DFT results

When gaseous Bi(NMe2) (name: (dimethylamido)bismuth) is calculated with ωB97M-V//ωB97X-D3(BJ), the weight of Bi-centered 6p orbitals in the relaxed anion's excess-electron orbital is 97 % and the rms radius of the added electron's orbital at the anion equilibrium geometry is 2.1 Å.